Task: estimate the r²SCAN+rVV10 result for a single Mo adatom on the Ta(110) surface whose outermost layer is one-quarter Si (remark: the added element's arrangement is assumed).
Answer: distance to the nearest Si atom (at its lowest site) 2.42 Å, height above the clean surface's outermost atom (at its lowest site) 1.31 Å, Bader charge (at its lowest site) -0.50 e and magnitude of its Hirshfeld spin moment (at its lowest site) 0.00 μB

Task: estimate the r²SCAN+rVV10 result for a single Zr atom adsorbed on bare Si(100) in the p(2×2) asymmetric-dimer reconstruction (remark: may depend on the cell and k-mesh).
Answer: distance to the nearest Si atom (at the easiest hop's saddle) 2.52 Å, height above the clean surface's outermost atom (at the easiest hop's saddle) 1.17 Å, Bader charge (at the easiest hop's saddle) 1.12 e and magnitude of its Hirshfeld spin moment (at the easiest hop's saddle) 1.12 μB

Q: What does GGA-PBEsol give for Rh/Rh(111), single adatom at a B-type step with alternating Rh and Si edge atoms (remark: the added element's arrangement is assumed)?
A: The distance to the nearest Si atom (at the step's foot) is 2.25 Å, the Bader charge (at the step's foot) is -0.39 e and the magnitude of its Hirshfeld spin moment (at the step's foot) is 0.00 μB.

Task: estimate the r²SCAN+rVV10 result for a single Cu adatom on W(110) with Si in a quarter of its top layer (remark: the added element's arrangement is assumed).
Answer: distance to the nearest Si atom (at the easiest hop's saddle) 2.24 Å, height above the clean surface's outermost atom (at the easiest hop's saddle) 1.71 Å, Bader charge (at the easiest hop's saddle) -0.24 e and magnitude of its Hirshfeld spin moment (at the easiest hop's saddle) 0.00 μB

Q: What does r²SCAN+rVV10 give for an isolated Al adatom at an Si-alloyed A-type step edge on Al(111) (Si in alternate edge sites) (remark: the adatom is metastable, as it's lower once it enters or rearranges the surface; the added element's arrangement is assumed)?
A: The distance to the nearest Si atom (at the step's foot) is 2.64 Å and the magnitude of its Hirshfeld spin moment (at the step's foot) is 0.00 μB.

Task: estimate the r²SCAN+rVV10 result for a single Co adatom on the Cu(111) surface whose outermost layer is one-quarter Si (remark: the added element's arrangement is assumed).
Answer: distance to the nearest Si atom (at its lowest site) 2.23 Å, height above the clean surface's outermost atom (at its lowest site) 1.68 Å, Bader charge (at its lowest site) 0.04 e and magnitude of its Hirshfeld spin moment (at its lowest site) 1.99 μB

Task: estimate the r²SCAN+rVV10 result for a single Si adatom on bare C54-TiSi2(001) (remark: the thin slab distorts; the surface is metastable, as it has a lower form).
Answer: distance to the nearest Si atom (at its lowest site) 2.29 Å, height above the clean surface's outermost atom (at its lowest site) 1.62 Å, Bader charge (at its lowest site) -0.10 e and magnitude of its Hirshfeld spin moment (at its lowest site) 0.00 μB

Task: estimate the r²SCAN+rVV10 result for a single Ni adatom on bare NiSi(010), in the setting Pnma, whose b is the shortest axis (remark: the thin slab distorts; the surface is metastable, as it has a lower form).
Answer: distance to the nearest Si atom (at the easiest hop's saddle) 2.13 Å, height above the clean surface's outermost atom (at the easiest hop's saddle) 1.08 Å, Bader charge (at the easiest hop's saddle) -0.32 e and magnitude of its Hirshfeld spin moment (at the easiest hop's saddle) 0.00 μB